First-principles data

## ZrO$_2$:Ba (Pca2₁, 3.12% cation-site substitution, 1.56% of O sites vacant for charge balance), film orientation (111), biaxial strain +1%, alloy model: one Zr$_{31}$BaO$_{63}$ SQS, domain state: single, tensor axes: 1 = long axis, 3 = P direction from the fluorite reference
r2SCAN results
remark: not checked against measurements
elastic constant C44: 79 GPa
elastic constant C55: 68 GPa
elastic constant C66: 100 GPa

## Pca2_1 ZrO$_2$:Mo with 6.25% Mo and 3.12% charge-compensating vacancies, both on the cation sublattice, σ = 0, Zr$_{29}$Mo$_2$O$_{64}$ SQS (one configuration), monodomain, direction 1 = longest axis, direction 3 = +P defined from the fluorite structure
r²SCAN+rVV10 results
remark: not checked against measurements
elastic constant C44: 76 GPa
elastic constant C55: 75 GPa
elastic constant C66: 110 GPa

## orthorhombic Pca2_1 ZrO$_2$:Al (6.25% of cation sites) with compensating vacancies on 1.56% and additional uncompensated vacancies on 1.56% of the O sites, σ = 0, Zr$_{30}$Al$_2$O$_{62}$ SQS (one configuration), monodomain, direction 1 = longest axis, direction 3 = +P defined from the fluorite structure
LDA results
remark: not checked against measurements
elastic constant C44: 73 GPa
elastic constant C55: 67 GPa
elastic constant C66: 110 GPa

## FE-phase ZrO$_2$ (Pca21) with [La] = 6.25% of cation sites, compensating [V_O] = 1.56% of O sites and the dopants filling consecutive cation c-planes one by one, zero external stress, Zr$_{30}$La$_2$O$_{63}$ periodic cell, one domain, index 1 for the long axis and 3 for the polar axis, pointing along P relative to fluorite
LDA results
remark: not checked against measurements
elastic constant C44: 78 GPa
elastic constant C55: 83 GPa
elastic constant C66: 113 GPa

## Hf$_{0.5}$Zr$_{0.5}$O$_2$:Mg (Pca2₁, 3.12% cation-site substitution, 1.56% of O sites vacant for charge balance), film orientation (111), biaxial strain -2%, alloy model: one Zr$_{16}$Hf$_{15}$MgO$_{63}$ SQS, domain state: single, tensor axes: 1 = long axis, 3 = P direction from the fluorite reference
r²SCAN+rVV10 results
remark: not checked against measurements
elastic constant C44: 89 GPa
elastic constant C55: 93 GPa
elastic constant C66: 129 GPa

## ZrO$_2$ in the polar orthorhombic Pca2_1 structure with Al replacing 12.5% and Ge replacing 6.25% of the cations, charge-balanced by vacancies on 3.12% of the O sites, σ = 0, Zr$_{26}$Al$_4$Ge$_2$O$_{62}$ SQS (one configuration), monodomain, direction 1 = longest axis, direction 3 = +P defined from the fluorite structure
LDA results
remark: not checked against measurements; the polar phase is strongly distorted
elastic constant C44: 46 GPa
elastic constant C55: 30 GPa
elastic constant C66: 83 GPa

## ZrO$_2$ in the polar orthorhombic Pca2_1 structure with Al replacing 3.12% and Gd replacing 3.12% of the cations, charge-balanced by vacancies on 1.56% of the O sites, σ = 0, Zr$_{30}$AlGdO$_{63}$ SQS (one configuration), monodomain, direction 1 = longest axis, direction 3 = +P defined from the fluorite structure
LDA results
remark: not checked against measurements
elastic constant C44: 77 GPa
elastic constant C55: 77 GPa
elastic constant C66: 113 GPa

## Ti-doped polar orthorhombic ZrO$_2$ (Pca2₁) with Ti on 12.5% of cation sites, film orientation (001), biaxial strain +2%, alloy model: one Zr$_{28}$Ti$_4$O$_{64}$ SQS, domain state: single, tensor axes: 1 = long axis, 3 = P direction from the fluorite reference
r²SCAN+rVV10 results
remark: not checked against measurements; the polar phase is strongly distorted
elastic constant C44: 73 GPa
elastic constant C55: 22 GPa
elastic constant C66: 77 GPa

## polar o-phase HfO$_2$ with Zr replacing 75% of the cations plane by plane, in adjacent cation planes normal to its a axis, zero external stress, Zr$_{24}$Hf$_8$O$_{64}$ periodic cell, one domain, index 1 for the long axis and 3 for the polar axis, pointing along P relative to fluorite
LDA results
remark: not checked against measurements
elastic constant C44: 90 GPa
elastic constant C55: 96 GPa
elastic constant C66: 135 GPa

## HfO$_2$ in the polar orthorhombic Pca2_1 structure with La replacing 6.25% and Sc replacing 6.25% of the cations, charge-balanced by vacancies on 3.12% of the O sites, σ = 0, Hf$_{28}$La$_2$Sc$_2$O$_{62}$ SQS (one configuration), monodomain, direction 1 = longest axis, direction 3 = +P defined from the fluorite structure
HSE06 results
remark: not checked against measurements
elastic constant C44: 86 GPa
elastic constant C55: 68 GPa
elastic constant C66: 105 GPa

## Pca2₁ ZrO$_2$ with Gd on 12.5% and Ta on 12.5% of the cation sites, σ = 0, Zr$_{24}$Gd$_4$Ta$_4$O$_{64}$ SQS (one configuration), monodomain, direction 1 = longest axis, direction 3 = +P defined from the fluorite structure
LDA results
remark: not checked against measurements
elastic constant C44: 82 GPa
elastic constant C55: 85 GPa
elastic constant C66: 123 GPa

## Ce-doped polar orthorhombic HfO$_2$ (Pca2₁) with Ce on 6.25% of cation sites, film orientation (111), biaxial strain -2%, alloy model: one Hf$_{30}$Ce$_2$O$_{64}$ SQS, domain state: single, tensor axes: 1 = long axis, 3 = P direction from the fluorite reference
r2SCAN results
remark: not checked against measurements
elastic constant C44: 96 GPa
elastic constant C55: 95 GPa
elastic constant C66: 137 GPa

## ZrO$_2$:Sm (Pca2₁, 6.25% cation-site substitution, 1.56% of O sites vacant for charge balance), σ = 0, Zr$_{30}$Sm$_2$O$_{63}$ SQS (one configuration), monodomain, direction 1 = longest axis, direction 3 = +P defined from the fluorite structure
HSE06 results
remark: not checked against measurements
elastic constant C44: 83 GPa
elastic constant C55: 69 GPa
elastic constant C66: 105 GPa

## Ce-doped polar orthorhombic Hf$_{0.5}$Zr$_{0.5}$O$_2$ (Pca2₁) with Ce on 25% of cation sites, σ = 0, Hf$_{12}$Zr$_{12}$Ce$_8$O$_{64}$ SQS (one configuration), monodomain, direction 1 = longest axis, direction 3 = +P defined from the fluorite structure
HSE06 results
remark: not checked against measurements; the polar phase is strongly distorted
elastic constant C44: 78 GPa
elastic constant C55: 63 GPa
elastic constant C66: 95 GPa

## ZrO$_2$ in the polar orthorhombic Pca2_1 structure with Ga replacing 3.12% and Sc replacing 3.12% of the cations, charge-balanced by vacancies on 1.56% of the O sites, σ = 0, Zr$_{30}$GaScO$_{63}$ SQS (one configuration), monodomain, direction 1 = longest axis, direction 3 = +P defined from the fluorite structure
LDA results
remark: not checked against measurements
elastic constant C44: 74 GPa
elastic constant C55: 76 GPa
elastic constant C66: 114 GPa

## Pca2₁ HfO$_2$ with In on 3.12% and Ta on 3.12% of the cation sites, σ = 0, Hf$_{30}$InTaO$_{64}$ SQS (one configuration), monodomain, direction 1 = longest axis, direction 3 = +P defined from the fluorite structure
HSE06 results
remark: not checked against measurements
elastic constant C44: 98 GPa
elastic constant C55: 89 GPa
elastic constant C66: 133 GPa

## Hf$_{0.5}$Zr$_{0.5}$O$_2$:Zn (Pca2₁, 3.12% cation-site substitution, 1.56% of O sites vacant for charge balance), film orientation (001), biaxial strain +2%, alloy model: one Zr$_{16}$Hf$_{15}$ZnO$_{63}$ SQS, domain state: single, tensor axes: 1 = long axis, 3 = P direction from the fluorite reference
r²SCAN+rVV10 results
remark: not checked against measurements
elastic constant C44: 79 GPa
elastic constant C55: 67 GPa
elastic constant C66: 99 GPa

## ZrO$_2$ in the polar orthorhombic Pca2_1 structure with Al replacing 3.12% and Y replacing 3.12% of the cations, charge-balanced by vacancies on 1.56% of the O sites, σ = 0, Zr$_{30}$AlYO$_{63}$ SQS (one configuration), monodomain, direction 1 = longest axis, direction 3 = +P defined from the fluorite structure
LDA results
remark: not checked against measurements
elastic constant C44: 77 GPa
elastic constant C55: 78 GPa
elastic constant C66: 114 GPa

## polar orthorhombic (Pca21) Hf0.5Zr0.5O2 with Ge on 3.12% of the cation sites and uncompensated vacancies on 1.56% of the O sites, stress-free, one quasi-random Zr16Hf15GeO63 cell, single domain, axis 1 the long one and 3 along the polarization as counted from fluorite
HSE06 results
remark: not checked against measurements
elastic constant C44: 90 GPa
elastic constant C55: 80 GPa
elastic constant C66: 116 GPa

## Pca2₁ HfO$_2$ with Ca on 3.12% and Nb on 6.25% of the cation sites, σ = 0, Hf$_{29}$Nb$_2$CaO$_{64}$ SQS (one configuration), monodomain, direction 1 = longest axis, direction 3 = +P defined from the fluorite structure
PBEsol results
remark: not checked against measurements
elastic constant C44: 88 GPa
elastic constant C55: 89 GPa
elastic constant C66: 129 GPa

## Pca2₁ HfO$_2$ with Ga on 12.5% and Ta on 12.5% of the cation sites, σ = 0, Hf$_{24}$Ga$_4$Ta$_4$O$_{64}$ SQS (one configuration), monodomain, direction 1 = longest axis, direction 3 = +P defined from the fluorite structure
LDA results
remark: not checked against measurements
elastic constant C44: 80 GPa
elastic constant C55: 79 GPa
elastic constant C66: 117 GPa

## Sn-doped polar orthorhombic Hf$_{0.5}$Zr$_{0.5}$O$_2$ (Pca2₁) with Sn on 12.5% of cation sites, σ = 0, Hf$_{14}$Zr$_{14}$Sn$_4$O$_{64}$ SQS (one configuration), monodomain, direction 1 = longest axis, direction 3 = +P defined from the fluorite structure
HSE06 results
remark: not checked against measurements
elastic constant C44: 91 GPa
elastic constant C55: 62 GPa
elastic constant C66: 115 GPa

## polar orthorhombic (Pca21) Hf0.5Zr0.5O2 with Ce on 6.25% of the cation sites, (001) film at -2% biaxial strain, one quasi-random Hf15Zr15Ce2O64 cell, single domain, axis 1 the long one and 3 along the polarization as counted from fluorite
PBEsol results
remark: not checked against measurements
elastic constant C44: 86 GPa
elastic constant C55: 93 GPa
elastic constant C66: 137 GPa

## Pca2₁ ZrO$_2$ with Sc on 6.25% and Nb on 6.25% of the cation sites, σ = 0, Zr$_{28}$Sc$_2$Nb$_2$O$_{64}$ SQS (one configuration), monodomain, direction 1 = longest axis, direction 3 = +P defined from the fluorite structure
PBEsol results
remark: not checked against measurements
elastic constant C44: 80 GPa
elastic constant C55: 82 GPa
elastic constant C66: 118 GPa